At the HSE06 level, the (001) surface of Mn6Co5Ni in Immm (18.0 Å film) shows an electron work function of 3.99 eV. At the r2SCAN level, the (001) surface of Ti3Nb2 in I4/mmm (14.5 Å film) shows an electron work function of 3.37 eV. According to PBEsol, the (100) surface of Ca₂Zn₃ in Immm, #71 (t_film = 6.6 Å) has an electron work function of 3.11 eV. According to HSE06, the (001) surface of MnAl₂Ge in Cmcm, #63 (t_film = 11.8 Å) (remark: doubtful) has an electron work function of 4.07 eV. At the vdW-DF3-opt2 level, a slab model of the (100) surface of La₂IrGe (roughly 11 angstroms thick, using the ordered phase's crystallographic axes, outermost lanthanum atoms replaced by yttrium) shows an electron work function of 3.66 eV. At the r2SCAN level, the (100) surface of IrRh2Zn in I-4m2 (3.8 Å film) shows an electron work function of 4.87 eV. At the PBEsol level, a slab model of the (0001) surface of TiZn₃ (~8 Å thick, outermost Zn replaced by Ag) shows an electron work function of 4.67 eV. According to mBEEF, the (112̄0) surface of BaAg₂ in P6/mmm, #191 (t_film = 7.2 Å) has an electron work function of 2.97 eV. According to HSE06, the (110) surface of MnRhTe in F4̄3m, #216 (t_film = 4.3 Å) (remark: doubtful) has an electron work function of 4.33 eV. According to rev-vdW-DF2, the (112̄0) surface of TaNb₂VC₂ in P3m1, #156 (t_film = 4.6 Å) (remark: doubtful) has an electron work function of 3.62 eV. According to r2SCAN, the (100) surface of Ca3Mg2Ga in Cmmm (8.0 Å film) has an electron work function of 3.16 eV. According to LDA, the (112̄0) surface of Y₃GeTe₂ in P3̄m1, #164 (t_film = 8.5 Å) has an electron work function of 3.66 eV. At the r2SCAN level, the (110) surface of Sc2PdAg in P4/mmm (9.4 Å film) shows an electron work function of 3.47 eV. At the r2SCAN level, the (101̄0) surface of HfNiGa in P6̄2m, #189 (t_film = 11.8 Å) shows an electron work function of 4.05 eV. At the PBEsol level, the (100) surface of SrAg₂Bi₂ in P4/nmm, #129 (t_film = 7.1 Å) shows an electron work function of 4.07 eV. According to PBEsol, the (101) surface of HfZr₄Zn in P4/mmm, #123 (t_film = 12.2 Å) has an electron work function of 3.51 eV. According to r2SCAN, the (100) surface of La3PtTe2 in I4/mmm (6.7 Å film) has an electron work function of 2.92 eV. At the HISS level, the (10-11) surface of Nb6Cr7 in R-3m (4.2 Å film) shows an electron work function of 3.52 eV. According to HSE06, the (100) surface of HfZr2N in Cmc21 (6.4 Å film) has an electron work function of 3.10 eV. According to r2SCAN, the (001) surface of ZrNiSi₂ in Cmcm, #63 (t_film = 5.7 Å) has an electron work function of 4.48 eV. At the r2SCAN level, the (11-20) surface of Nb4InC2Se in P-6m2 (4.8 Å film) shows an electron work function of 3.94 eV. At the HSEsol level, a slab model of the (101̄0) surface of Pd₂Ga₂Al (roughly 11 angstroms thick, using the ordered phase's crystallographic axes, outermost gallium atoms replaced by zinc) shows an electron work function of 4.38 eV. According to optB86b-vdW, a neutral vacancy on the Si sublattice (next to 2 Si and 2 Te) in a sheet of Si₂Te (supercell size: 24 atoms) (remark: doubtful) has an electron work function of 4.26 eV. At the MVS level, the (110) surface of WSnS₃Te in Imm2, #44 (t_film = 10.5 Å) shows an electron work function of 5.16 eV. According to r2SCAN+SOC, the (100) surface of La₂Rh₂Pd in Immm, #71 (t_film = 6.9 Å) has an electron work function of 3.11 eV. At the HSE06+D3(BJ) level, a nanosheet of HfZrNbS₆ in P312, #149 (4-layer stack) shows an electron work function of 5.42 eV. According to r2SCAN+SOC, the (112̄0) surface of Sc₂HfIr₂ in P3̄m1, #164 (t_film = 8.9 Å) has an electron work function of 3.78 eV. At the r2SCAN+SOC level, the (100) surface of TaNb₂C₃ in P4/nmm, #129 (t_film = 6.3 Å) shows an electron work function of 3.99 eV. At the HISS level, the (101̄0) surface of Nb₄V₂Mo₃ in P3̄m1, #164 (t_film = 15.5 Å) shows an electron work function of 3.97 eV. According to HSE06, the (0001) surface of MgNi₆Ga₈ in R3̄, #148 (t_film = 9.6 Å) has an electron work function of 4.48 eV. At the HSE06 level, the (010) surface of MoNiB₂ in P2₁/m, #11 (t_film = 4.5 Å) shows an electron work function of 4.94 eV. At the WC level, the (001) surface of TiCuSb in I4/mmm, #139 (t_film = 20.1 Å) shows an electron work function of 3.76 eV.